{"compound": "MgO", "space_group": "Fm-3m", "system": "C on O's site, charge +3, spin 1/2, about Cs symmetry, nucleus: O with 6 Mg at 1.90 to 2.20 Å, 3.09 Å from the atom with the most spin, mean of 2 alike", "method": "HSE06 hybrid DFT", "remark": "this charge is never the stable one", "isotropic ¹⁷O hyperfine coupling a [MHz]": -2.42, "axial ¹⁷O hyperfine coupling b (A∥ = a + 2b) [MHz]": -1.45, "quadrupole coupling eQVzz/h of ¹⁷O [MHz]": 0.69, "field-gradient asymmetry η": 0.58, "net spin on the atom (in its Voronoi cell) [electrons]": 0.007, "net p spin on the atom (in its PAW sphere) [electrons]": 0.006}